First-principles data

hexagonal LaAuGe (lanthanum gold germanide) [P6$_{3}$mc], Ge-site Al (Al$_{Ge}$), with 25% aluminum | PBE+D3(BJ) | DOS within ~0.4 eV of E$_{F}$ 0.405 states/eV per atom
tetragonal intermetallic KAu$_{4}$Sn$_{2}$ [I4/mcm], K-site La (La$_{K}$), 1 out of 4 | PBE+D3(BJ) | DOS within ~0.4 eV of E$_{F}$ 0.359 states/eV per atom
MAX-phase Nb$_{2}$GaC | r²SCAN | DOS within ~0.4 eV of E$_{F}$ 0.399 states/eV per atom
orthorhombic Ag$_{3}$Sb (silver antimonide) [Pmmn], Sb-site Si (Si$_{Sb}$), biaxial ε$_{∥}$ = +2% on (010), 25% Si | r2SCAN+rVV10 | DOS within ~0.4 eV of E$_{F}$ 0.238 states/eV per atom
orthorhombic intermetallic Ni$_{3}$Ag$_{3}$Al$_{2}$ [Pmm2], Al-site Cd (Cd$_{Al}$) (site 1 of 2), with 12.5% cadmium | PBEsol | DOS within ~0.4 eV of E$_{F}$ 0.621 states/eV per atom
rock-salt ScN [Fm-3m] | PBEsol | DOS within ~0.4 eV of E$_{F}$ 0.039 states/eV per atom
Hf$_{2}$InC MAX phase, In-site Sn (Sn$_{In}$), 25% Sn-doped, at a (0001) biaxial strain of +1.5% (ordered structure's axes) | PW91 | DOS within ~0.4 eV of E$_{F}$ 0.283 states/eV per atom
hexagonal intermetallic WAl$_{5}$ [P6$_{3}$22], neutral missing Al atom (v$_{Al}$) (site 1 of 3), supercell of 48 atoms | LDA | DOS within ~0.4 eV of E$_{F}$ 0.228 states/eV per atom
WTiS2Te2 [P-6m2] | PBE+D3(BJ) | DOS within ~0.4 eV of E$_{F}$ 0.516 states/eV per atom | spin polarization around the Fermi energy 8.26 % | highest spin moment of any atom 0.204 μB
tetragonal ordered InTe$_{0.5}$Se$_{0.5}$ [P4/mmm], neutral missing Te atom (v$_{Te}$), supercell of 32 atoms | PBEsol | DOS within ~0.4 eV of E$_{F}$ 0.360 states/eV per atom
tetragonal Mg$_{4}$P$_{2}$Se [P4/mmm] | PBEsol | DOS within ~0.4 eV of E$_{F}$ 0.383 states/eV per atom
Pd2SeO [Fmmm] | PBEsol (remark: doubtful) | DOS within ~0.4 eV of E$_{F}$ 0.412 states/eV per atom
tetragonal Ti$_{2}$HfCN$_{2}$ [I4/mmm], Ti-site Pb (Pb$_{Ti}$), 1 out of 10 | PBE | DOS within ~0.4 eV of E$_{F}$ 0.366 states/eV per atom
GeSi2C2Sn [P3m1], neutral Ge vacancy, 24-atom cell | PBEsol | DOS within ~0.4 eV of E$_{F}$ 0.193 states/eV per atom
ScAgGe [P-62m], As substituting for Ge (next to 3 Ag and 6 Sc), 1 in 9 | PBEsol | DOS within ~0.4 eV of E$_{F}$ 0.282 states/eV per atom
cubic LaFe$_{4}$P$_{12}$ (lanthanum iron phosphide) [Im$\bar{3}$], neutral missing Fe atom (v$_{Fe}$), supercell of 34 atoms | revTPSS | DOS within ~0.4 eV of E$_{F}$ 0.219 states/eV per atom